Compound  Case  Method  Remark  C 1s binding energy shift relative to C bonded to 3 H and C in gas-phase AlEt3 [eV]
α-cristobalite SiO2(101) with 4.9 single silanols per nm²  C atom (in C2H6AlO; bonded to 3 H and C) of the adsorbed product of the step O-AlEt2* + H2O → O-AlEt(OH)* + C2H6 (earlier: AlEt3 monomer binds at O-H and loses Et as C2H6), coverage 0.61 per nm²  PBEsol ΔSCF on r2SCAN+rVV10 geometries  not checked against measurements; the product may have lower forms  -0.56